When Ca₂AgIn (space group No. 225) is calculated with rev-vdW-DF2, the V/N is 26 Å³/atom.

We ran PET-OMat-S+D3(BJ) (machine-learned potential) on YTeI (space group P4/nmm) and found that its elastic tensor component C44 is 6.09 GPa and its Poisson's ratio (Voigt–Reuss–Hill average) is 0.380.